Simulation summary

## monoclinic Ge2K3MnO7 in C2/c
PBE+U results
largest single-site spin moment (m_max): 3.810 μB